| Crystal | Symmetry | Case | Functional | Bader charge of Ag in the lowest-energy configuration [e] | Magnetic moment of Ag in the lowest-energy state [μB] | ΔV$_{rel}$ (ground state) [Å3] | Nearest silver-vanadium separation in the lowest-energy state [Å] | Nearest silver-nitrogen separation in the lowest-energy state [Å] |
|---|---|---|---|---|---|---|---|---|
| VN | P$\bar{6}$m2, no. 187 | vacancy-assisted Ag migration, substitutional on the N site, paired with V_N | r²SCAN | -0.35 | 0.02 | 13.8 | 2.27 | 2.31 |